Simulation summary

Formula & System & Theory & Remark & Stable charge state across the InAs band gap [e] \\
\hline
As vacancy with added F near the interface of Al2O3 on InAs(001) terminated by In & d = 2.0 Å into InAs, measured from interface 1 (Al2O3 on the upper, cation-terminated (001) face of InAs) & hybrid DFT (HSE06) & one site in one model; shallow levels aren't counted; includes a wider rearrangement of the stack; its depth differs with its charge & 2 \\